{"formula": "Nb5Si3/Si(111) Schottky junction, with segregated H", "xc": "r2SCAN", "interface energy [J/m²]": 1.19}